Simulation summary

[r2SCAN+rVV10] Si0.5Ge0.5(100) with all dimers as OH–Si–Ge–H, alternating in orientation along the row, Ti atom (in C6H18N3Ti; bonded to 3 N, and to O of the surface) of the adsorbed product of the step O-H* + Ti(NMe2)4 → O-Ti(NMe2)3* + HNMe2, coverage 0.82 per nm² (remark: one random arrangement of the alloy; the product may have lower forms): r(Ti-N) = 1.89 Å, distance from adsorbate Ti to the bonded surface O atom = 1.87 Å, z − z(top heavy atom of the adsorbate-free surface) = 1.8 Å
[r2SCAN+rVV10//rev-vdW-DF2] AlI3* on Al–Ni-terminated NiAl(110) with 3.7 preadsorbed Cp groups per nm², 1.64 nm² cell (remark: the same calculation in rev-vdW-DF2 missed its lab check on clean surfaces; an adsorbed state may be short-lived; it may split as it lands): adsorption energy E_ads (negative = bound) = -1.53 eV
[r2SCAN with half a core hole] amorphous In-Ga oxide (In:Ga = 1:5), O atom (neighbours Ga at 1.88 Å (which has 5 O), Ga at 1.91 Å (5 O), Ga at 1.95 Å (5 O)), defect-free, quenched sample 2, 1 eV broadening, energy scale calibrated to ZnO's measured peak (remark: such values missed their lab check; a learned potential made the glass): O K-edge absorption onset at a cross section of 0.25 Mb = 532.62 eV, centre of gravity of the oxygen K-edge X-ray absorption spectrum over 528–548 eV = 539.42 eV, E_peak (O K-edge XAS, peak 1 of 4) = 534.3 eV, O K-edge photoabsorption peak location (no. 2 of 4) = 536.6 eV, oxygen K-edge NEXAFS peak position (3rd peak out of 4) = 540.7 eV, O K-edge XANES peak energy (peak 4 of 4) = 544.5 eV
[PBEsol ΔSCF on r2SCAN+rVV10 geometries] bare In0.5Ga0.5As (110) substrate, surface As atom (bonded to Ga and 2 In, and to Si of the adsorbate; 0.5 Å below the adsorbate-free surface's top heavy atom) beside reacted Si2Cl6 (split into Cl5Si2 (on As) and Cl (on Ga)), coverage 0.69 per nm² (remark: its lab check passed, but had no case like this; the alloy is an ordered stand-in; other products may be lower): ΔEB(As 3d5/2) relative to the substrate line = 0.41 eV
[PBEsol on rescaled r2SCAN geometries] TaP in I41md, free-standing 1.14 nm thick (001) film, 8 atomic layers, unlike faces with the top one Ta-terminated, with 9 H atoms/nm² adsorbed in an ordered layer on the top face (remark: not checked against measurements): energy of adsorption per hydrogen atom from 1/2 H2, negative when bound, neglecting zero-point vibrations = -1.15 eV
[rev-vdW-DF2] solid FeTi2(OiPr)9Cl, molecular crystal, space group P-1, 2 formula units per primitive cell, an ordered model of a disordered crystal: shortest non-bonded C...H distance between molecules = 2.82 Å, shortest intermolecular C···C distance = 3.45 Å
[ωB97M-V//r2SCAN+rVV10] α-cristobalite SiO2(101) with 4.9 single Si-OH groups per nm², reaction O-H* + Mn(MeCp)(CO)3 → O-Mn(CO)3* + MeCpH (first ligand exchange), 1.63 nm² cell (remark: r2SCAN+rVV10 missed its lab check on barriers; a higher saddle may lie on the way): activation energy with respect to the adsorbed reactant = 2.40 eV, apparent barrier referenced to separated reactants = 1.62 eV, reverse barrier from the adsorbed products = 0.70 eV, overall activation energy, largest rise from any state to a later one, with desorption included = 2.44 eV
[r2SCAN+rVV10] bare MgO(100), surface Mg atom (bonded to 5 O, and to F of the adsorbate; 0.1 Å above the adsorbate-free surface's top heavy atom; one of 4 alike) beside intact adsorbed MoF6, coverage 0.71 per nm² (remark: a bond of the surface opens): distance from Mg to its nearest bonded O neighbour = 2.01 Å, longest Mg–O bond = 2.28 Å, surface–adsorbate Mg–F bond length = 2.04 Å
[PBEsol on HSE06 geometries] m-HfO2, defect pair of a S-for-O substitution and a Ti-for-Hf substitution, charge -2, spin 1, on the O site with 3 Hf at a mean 2.08 Å, about C1 symmetry, nucleus: Hf with 6 O at 2.02 to 2.29 Å and 1 S at 2.51 Å, 3.46 Å from the atom with the most spin (remark: hardly checked against measurements for such a metal; the isotropic part lacks core polarization): A_iso(¹⁷⁷Hf) = 12.1 MHz, ¹⁷⁷Hf dipolar HFC A_dip (A∥ = A_iso + 2A_dip) = 0.33 MHz
[HSE06 on r2SCAN geometries] cubic GaAs in F-43m, Ti_Ga at the As-core Lomer edge dislocation, Burgers vector 1/2⟨110⟩, line along ⟨110⟩, glide plane (001), core structure: 5/7 ring, one defect per 16.0 Å of line (remark: the same calculation in r2SCAN missed its lab check in Si; may be much too strong, as the cell's other dislocations add to the shear; the crystal between the cell's cores is strongly sheared): segregation energy to the dislocation for charge state 0, sign chosen so that positive means attraction = 0.48 eV
[RPBE on r2SCAN geometries] fluorinated α-Al2O3(0001), with 5.1 terminal F and 5.1 bridging F per nm², recoil ejection of F from the surface, kick along the outward normal to the F atom, which has 3 F-Al bonds to the surface and lies 2.33 Å below the highest atom, 1.37 nm² cell at 0 K (remark: not checked against measurements): rigid dissociation energy for loss of neutral F (no atoms relaxed) = 7.12 eV
[HSE06 at r2SCAN's lattice] 4H-SiC in P63mc, defect pair of an Al-for-Si substitution and an interstitial O atom, 4H polytype, charge +1, Cs symmetry, local vibrational mode: the highest of 4, mainly a stretch of C-O: vibrational frequency in the harmonic approximation = 1346 cm-1
[rev-vdW-DF2] Si2H6 on Si-terminated NiSi2(111) with 15.6 preadsorbed Si atoms per nm², 1.15 nm² cell: d(Si–H) in the adsorbate = 1.50 Å, d_Si–Si of the adsorbed species = 2.36 Å
[r2SCAN+rVV10//rev-vdW-DF2] reaction MoF5(gas) + 13/2 Si2Cl6(gas) ⟶ MoSi2(solid) + 39/4 SiCl4(gas) + 5/4 SiF4(gas) (remark: this method missed its lab check, putting depositions too far uphill): electronic energy change of the reaction, ΔE = -8.34 eV, reaction Gibbs energy at 200 °C with all gaseous species at partial pressures of 1 bar = -9.90 eV, reaction Gibbs energy at 300 °C with all gaseous species at partial pressures of 1 bar = -10.18 eV, reaction Gibbs energy at 400 °C with all gaseous species at partial pressures of 1 bar = -10.44 eV
[collision-limit rate theory on PW6B95-D3(BJ)//ωB97X-D3(BJ)] gas-phase reaction Co(tmeda)Cl2 + AlH(CH3)2 → CoH(tmeda)Cl + Al(CH3)2Cl, tmeda: tetramethylethylenediamine (remark: not checked against measurements; no saddle was found, and the real rate may be far lower): upper limit to log₁₀ k at 100 °C (high-pressure limit, k in cm³ molecule⁻¹ s⁻¹) = -10.7, upper limit to log₁₀ k at 200 °C (high-pressure limit, k in cm³ molecule⁻¹ s⁻¹) = -10.3, upper limit to log₁₀ k at 300 °C (high-pressure limit, k in cm³ molecule⁻¹ s⁻¹) = -10.0, upper limit to log₁₀ k at 400 °C (high-pressure limit, k in cm³ molecule⁻¹ s⁻¹) = -9.8
[rev-vdW-DF2] the reaction Ir(EtCp)(chd)* → Ir(cyclo[C(CHCH3)CHCHCHCH])(chd)* + H* on Ir(211) precovered with 1.6 (EtCp) per nm², 1.82 nm² cell, chd: 1,3-cyclohexadiene (remark: this method missed its lab check on clean surfaces' barriers; an adsorbate's ring lies on the surface, and has nearly left its metal): intrinsic activation energy of the surface step, from the adsorbed reactant = 0.86 eV
[PBE0-D3(BJ)//ωB97X-D3(BJ)] the gas-phase ion-pair formation e⁻ + Ti(MeCp)H3 → TiH3⁺ (rearranged) + MeCp⁻ + e⁻ (remark: not checked against measurements): 0 K thermochemical threshold energy = 9.35 eV
[r2SCAN-D4//ωB97X-D3(BJ)] reactant complex of the gas-phase reaction Hf(MeCp)2(CH3)2 + Si(OH)2(OSiH3)2 → Hf(OSi(OH)(OSiH3)2)(MeCp)2(CH3) + CH4, singlet; second reactant: a molecular model of a geminal silanol; surface modeled: silica (remark: not checked against measurements): ΔH_298 with respect to the isolated reactants = -28.3 kJ mol⁻¹
[RPBE-D3(0) on r2SCAN+rVV10 geometries] one Cl atom on free-standing h-BN monolayer with a four-atom pore (one N plus its three neighbours removed) lined by 6 substitutional O (remark: r2SCAN+rVV10 missed the one such barrier measured; a trap on the path costs more to leave; the atom probably desorbs more easily than it passes; partly strain, at r2SCAN+rVV10's lattice constant): barrier height for translocation through the sheet starting from where it lands = 1.47 eV
[HSE] m-ZrO2, In-for-Zr substitution, charge +1, spin 1, about C1 symmetry, nucleus: O with 2 Zr at 2.17 to 2.32 Å and 1 In at 2.21 Å, with the most spin (remark: a lower, rearranged state exists): ¹⁷O isotropic hyperfine coupling constant = -23.3 MHz, ¹⁷O anisotropic hfi parameter (A∥ − a)/2 = -62.3 MHz, CQ(¹⁷O) = -14.3 MHz, asymmetry parameter η = 0.19, net spin within the atom's Voronoi cell = 0.865 electrons, PAW-sphere s spin population of the atom = 0.012 electrons
[GGA-PBEsol] diffusion of Ti along the Ru(0001)–TiN(111) coincidence boundary, TiN being N-terminated, matched at 16:13 surface cells, rotated by 13.9°, TiN strained by 0.3% and 0.3% (remark: the same calculation in r2SCAN missed its lab check; an idealized interface): Ea along [2-1-10], with any defect formation energy included = 4.16 eV, Ea along [01-10], with any defect formation energy included = 4.16 eV, activation energy in the easiest direction minus the bulk value = -1.17 eV, minimum Qgb plus segregation energy, relative to lattice diffusion = -3.49 eV
[r2SCAN-D4//ωB97X-D3(BJ)] the gas-phase protolysis Ti(CH3O)Cl3 + CH3OH → Ti(CH3O)2Cl2 + HCl (remark: the same calculation in ωB97M-V missed its lab check on activation energies): activation enthalpy at 298 K relative to the separated reactants on the singlet surface = 5.2 kJ mol⁻¹
[r²SCAN] silicon vacancy (V_Si) in the vicinity of the Si(001)-Si2N2O interface, 2.3 Å into the Si from interface 1, at a site bonded to 4 Si (remark: one site in one model; a nearby site is lower; a lower state of another sort isn't counted; includes a wider rearrangement of the stack; the same calculation in HSE06 missed its lab check): defect effective U parameter centered on charge state 0 = 0.86 eV
[r²SCAN] amorphous In-Zn oxide (In:Zn = 2:1), O atom (neighbours Zn at 1.97 Å (which has 4 O), In at 2.02 Å (5 O), Zn at 2.04 Å (5 O); 3.74 Å from the defect) at an O vacancy (charge 0; the missing O was bonded to 1 In and 3 Zn; nearest metals Zn at 1.9 Å, In at 2.2 Å, Zn at 2.3 Å, Zn at 2.3 Å and In at 3.3 Å) (remark: such values missed their lab check; a learned potential made the glass; includes a lasting rearrangement of the glass): oxygen-17 quadrupolar coupling C_Q = 5.16 MHz, electric field gradient asymmetry parameter = 0.43